## vanadium boride (V5B6) (Cmmm, orthorhombic), (131) surface
r²SCAN results
surface formation energy: 3.21 J m⁻²

## Mo2TeS3(0001) surface (P3m1, trigonal)
r2SCAN+rVV10 results
surface formation energy: 0.21 J m⁻²

## Mn3Zn11 (Cmmm), (100) surface
r²SCAN results
surface formation energy: 1.21 J m⁻²

## Zr-Co-Sn compound ZrCoSn (P-62m, hexagonal), (10-11) surface
r²SCAN results
surface formation energy: 1.67 J m⁻²

## Ag2HgGeSeS3(11-1) surface (Cm, monoclinic)
r²SCAN results
surface formation energy: 0.32 J m⁻²

## Nb-Mo compound Nb3Mo13 (R-3m, rhombohedral), (21-31) surface
r²SCAN results
surface formation energy: 3.28 J m⁻²

## scandium hafnium nitride (Sc2HfN3) (C2/m, monoclinic), (10-1) surface
r²SCAN results
surface formation energy: 1.53 J m⁻²

## Y166(20-21) surface (P6/mmm, hexagonal)
r²SCAN results
surface formation energy: 0.93 J m⁻²

## Er-Ni-Sn compound Er3Ni6Sn5 (Immm, orthorhombic), (010) surface, treated as non-magnetic
r²SCAN results
surface formation energy: 1.19 J m⁻²

## Hf-Zn-Ga compound HfZnGa (P-6m2, hexagonal), (10-10) surface
GGA-PBEsol results
surface formation energy: 1.74 J m⁻²

## Ga2AlAsTe3(11-1) surface (Cm, monoclinic)
r²SCAN results
surface formation energy: 0.31 J m⁻²

## Fe4CoB2P(001) surface (I4/mcm, tetragonal)
r²SCAN results
surface formation energy: 1.81 J m⁻²

## Tb-Rh-Cd compound Tb6RhCd5 (Immm, orthorhombic), (011) surface
r²SCAN results
surface formation energy: 1.08 J m⁻²

## alpha-cuprous tetrachloroaluminate(101) surface
r2SCAN+rVV10 results
surface formation energy: 0.20 J m⁻²

## Chevrel-phase YMo6S8(21-31) surface
r²SCAN results
remark: perhaps lowered by a distortion
surface formation energy: 0.67 J m⁻²

## ZnAlPS(112) surface (Pmm2, orthorhombic)
r2SCAN+rVV10 results
surface formation energy: 0.90 J m⁻²